Simulation summary

O-covered fcc Cu(110), 12.9 O atoms nm⁻², random deposition followed by annealing (configurational average (2 samples), supercell area A = 108 Å²) was studied in LAK + Boltzmann transport (remark: the same calculation in r2SCAN missed its lab check; some of the deposited atoms didn't stay; a lower electronic state was found but not used), where its degree of diffuse electron scattering, 1 - p (0 when purely specular) equals 0.595, its (ρ_film − ρ0)·t/2 for a thick film with two identical surfaces, averaged over current directions equals 7.84 μΩ cm nm, its excess resistivity × film thickness per surface, thick-film limit, for current flow along [1-10] equals 7.63 μΩ cm nm and its excess resistivity × film thickness per surface, thick-film limit, for current flow along [001] equals 8.06 μΩ cm nm.
Within r²SCAN + Boltzmann transport, NiAl (CsCl-type) (111) plane, Al-terminated, no roughness or adsorbates (primitive 2D unit cell of the surface) (remark: this method missed its lab check on pure metals) is found to have a degree of diffuse electron scattering, 1 - p (0 when purely specular) of 0.781, an excess resistivity × film thickness per surface, thick-film limit of 12.32 μΩ cm nm, an unrelaxed 1 − p, with p the Fuchs specularity parameter (0 for specular reflection) of 0.785 and a surface-scattering contribution to the resistivity–thickness product per surface, thick-film limit, for fully diffuse scattering (p = 0) of 15.79 μΩ cm nm.
Within LAK + Boltzmann transport, F adatom on CsCl-type IrAl(110), one per surface cell (in-plane cell area 101 Å²) (remark: the same calculation in r2SCAN missed its lab check on pure metals; a wider cell would probably scatter more) is found to have a degree of diffuse electron scattering, 1 - p (0 when purely specular) of 0.296, a (ρ_film − ρ0)·t/2 for a thick film with two identical surfaces, averaged over current directions of 14.47 μΩ cm nm, an excess resistivity × film thickness per surface, thick-film limit, for current flow along [001] of 2.38 μΩ cm nm, an excess resistivity × film thickness per surface, thick-film limit, for current flow along [1-10] of 26.92 μΩ cm nm, a diffuse electron scattering cross section per defect of 1.2 Å² and a Δ(ρd) at 1 defect/nm², relative to the clean surface of 0.58 μΩ cm nm.
Within r²SCAN + Boltzmann transport, CsCl-type RuAl(110) with an ordered adlayer of one O atom per primitive surface cell (primitive 2D unit cell of the surface) (remark: this method missed its lab check on pure metals; the layer's order was imposed; the layer has no moiré or disorder to scatter from) is found to have a degree of diffuse electron scattering, 1 - p (0 when purely specular) of 0.463, a (ρ_film − ρ0)·t/2 for a thick film with two identical surfaces, averaged over current directions of 5.05 μΩ cm nm, an excess resistivity × film thickness per surface, thick-film limit, for current flow along [001] of 0.49 μΩ cm nm and an excess resistivity × film thickness per surface, thick-film limit, for current flow along [1-10] of 9.61 μΩ cm nm.
Within r²SCAN + Boltzmann transport, CsCl-type IrAl(110) under a thin melt-quenched SiOCH layer (layer of 54 atoms per nm², mean of 2 samples, 101 Å² surface cell) (remark: this method missed its lab check on pure metals; a learned potential made the layer; a wider cell would probably scatter more) is found to have a degree of diffuse electron scattering, 1 - p (0 when purely specular) of 0.407, a (ρ_film − ρ0)·t/2 for a thick film with two identical surfaces, averaged over current directions of 17.67 μΩ cm nm, an excess resistivity × film thickness per surface, thick-film limit, for current flow along [001] of 9.89 μΩ cm nm and an excess resistivity × film thickness per surface, thick-film limit, for current flow along [1-10] of 25.19 μΩ cm nm.
Within r²SCAN + Boltzmann transport, bcc W(100) roughened by 0.75 monolayer of its own atoms on random lattice sites (configurational average (2 samples), supercell area A = 161 Å²) (remark: this method missed its lab check; the bare face reconstructs in this cell) is found to have a degree of diffuse electron scattering, 1 - p (0 when purely specular) of 0.752 and an excess resistivity × film thickness per surface, thick-film limit of 14.63 μΩ cm nm.
O-covered fcc Ir(110), 15.1 O atoms nm⁻², random deposition followed by annealing (configurational average (2 samples), supercell area A = 125 Å²) was studied in LAK + Boltzmann transport (remark: the same calculation in r2SCAN missed its lab check), where its degree of diffuse electron scattering, 1 - p (0 when purely specular) equals 0.931, its (ρ_film − ρ0)·t/2 for a thick film with two identical surfaces, averaged over current directions equals 6.60 μΩ cm nm, its excess resistivity × film thickness per surface, thick-film limit, for current flow along [1-10] equals 5.19 μΩ cm nm and its excess resistivity × film thickness per surface, thick-film limit, for current flow along [001] equals 8.01 μΩ cm nm.
Si-terminated C54 TiSi2(010) under a thin melt-quenched TiN layer (layer of 44 atoms per nm², mean of 2 samples, cut with its top layer 0.72 Å above the next (Ti) layer, 163 Å² surface cell, with a the shortest axis and c the longest) was studied in LAK + Boltzmann transport (remark: the same calculation in r2SCAN missed its lab check on pure metals; a learned potential made the layer; the bare face reconstructs in this cell; so thin a layer can crystallize, which makes the result depend on the cell), where its degree of diffuse electron scattering, 1 - p (0 when purely specular) equals 0.815, its (ρ_film − ρ0)·t/2 for a thick film with two identical surfaces, averaged over current directions equals 15.78 μΩ cm nm, its excess resistivity × film thickness per surface, thick-film limit, for current flow along [100] equals 14.68 μΩ cm nm and its excess resistivity × film thickness per surface, thick-film limit, for current flow along [001] equals 16.93 μΩ cm nm.
Within PBEsol with spin–orbit coupling + Boltzmann transport, MnP-type PtSi(010) with one adsorbed H atom per cell (134 Å² surface cell) (remark: the same calculation in r2SCAN missed its lab check on pure metals) is found to have a degree of diffuse electron scattering, 1 - p (0 when purely specular) of 0.566, a (ρ_film − ρ0)·t/2 for a thick film with two identical surfaces, averaged over current directions of 15.70 μΩ cm nm, an excess resistivity × film thickness per surface, thick-film limit, for current flow along [100] of 16.40 μΩ cm nm, an excess resistivity × film thickness per surface, thick-film limit, for current flow along [001] of 14.88 μΩ cm nm, a diffuse electron scattering cross section per defect of 33.5 Å² and a Δ(ρd) at 1 defect/nm², relative to the clean surface of 9.30 μΩ cm nm.
Ru(0001) surface of hcp Ru with one chemisorbed O atom per cell (in-plane cell area 101 Å²) was studied in PBEsol + Boltzmann transport (remark: the same calculation in r2SCAN missed its lab check), where its degree of diffuse electron scattering, 1 - p (0 when purely specular) equals 0.429, its excess resistivity × film thickness per surface, thick-film limit equals 3.08 μΩ cm nm, its diffuse electron scattering cross section per defect equals 39.9 Å² and its Δ(ρd) at 1 defect/nm², relative to the clean surface equals 2.87 μΩ cm nm.
Within PBEsol + Boltzmann transport, Al-terminated L12 Al3Sc(100) under a thin melt-quenched TiN layer (layer of 43 atoms per nm², mean of 2 samples, 134 Å² surface cell) (remark: the same calculation in r2SCAN missed its lab check on pure metals; a learned potential made the layer; so thin a layer can crystallize, which makes the result depend on the cell) is found to have a degree of diffuse electron scattering, 1 - p (0 when purely specular) of 0.817 and an excess resistivity × film thickness per surface, thick-film limit of 21.73 μΩ cm nm.
Within r²SCAN + Boltzmann transport, fluorite AuAl2(110) under a thin melt-quenched SiO2 layer (layer atom density 39 per nm², sample mean (N = 2), simulation cell area 153 Å²) (remark: this method missed its lab check on pure metals; a learned potential made the layer; the bare face reconstructs in this cell) is found to have a degree of diffuse electron scattering, 1 - p (0 when purely specular) of 0.827, a (ρ_film − ρ0)·t/2 for a thick film with two identical surfaces, averaged over current directions of 14.69 μΩ cm nm, an excess resistivity × film thickness per surface, thick-film limit, for current flow along [1-10] of 14.87 μΩ cm nm and an excess resistivity × film thickness per surface, thick-film limit, for current flow along [001] of 14.51 μΩ cm nm.
Within PBEsol + Boltzmann transport, Si-terminated C54 TiSi2(011) with a flat, clean surface (cut with its top layer 0.96 Å above the next (Ti) layer, primitive surface cell, with a the shortest axis and c the longest) (remark: the same calculation in r2SCAN missed its lab check on pure metals) is found to have a degree of diffuse electron scattering, 1 - p (0 when purely specular) of 0.333, a (ρ_film − ρ0)·t/2 for a thick film with two identical surfaces, averaged over current directions of 8.08 μΩ cm nm, an excess resistivity × film thickness per surface, thick-film limit, for current flow along [100] of 5.37 μΩ cm nm, an excess resistivity × film thickness per surface, thick-film limit, for current flow along [01-1] of 10.78 μΩ cm nm, an unrelaxed 1 − p, with p the Fuchs specularity parameter (0 for specular reflection) of 0.296 and a surface-scattering contribution to the resistivity–thickness product per surface, thick-film limit, for fully diffuse scattering (p = 0) of 24.25 μΩ cm nm.
Within LAK + Boltzmann transport, pristine, atomically flat bcc Mo(211) (primitive 2D unit cell of the surface) (remark: the same calculation in r2SCAN missed its lab check) is found to have a degree of diffuse electron scattering, 1 - p (0 when purely specular) of 0.355, a (ρ_film − ρ0)·t/2 for a thick film with two identical surfaces, averaged over current directions of 4.21 μΩ cm nm, an excess resistivity × film thickness per surface, thick-film limit, for current flow along [1-1-1] of 3.52 μΩ cm nm, an excess resistivity × film thickness per surface, thick-film limit, for current flow along [01-1] of 4.91 μΩ cm nm, an unrelaxed 1 − p, with p the Fuchs specularity parameter (0 for specular reflection) of 0.393 and a surface-scattering contribution to the resistivity–thickness product per surface, thick-film limit, for fully diffuse scattering (p = 0) of 11.86 μΩ cm nm.
L12 Al3Lu(111) under a thin melt-quenched SiO2 layer (layer of 40 atoms per nm², mean of 2 samples, 120 Å² surface cell) was studied in r²SCAN + Boltzmann transport (remark: this method missed its lab check on pure metals; a learned potential made the layer), where its degree of diffuse electron scattering, 1 - p (0 when purely specular) equals 0.820 and its excess resistivity × film thickness per surface, thick-film limit equals 18.00 μΩ cm nm.
Within r²SCAN + Boltzmann transport, bcc Mo(111) under a thin melt-quenched MoO2 layer (layer of 43 atoms per nm², mean of 2 samples, 155 Å² surface cell) (remark: this method missed its lab check; a learned potential made the layer) is found to have a degree of diffuse electron scattering, 1 - p (0 when purely specular) of 0.745 and an excess resistivity × film thickness per surface, thick-film limit of 8.60 μΩ cm nm.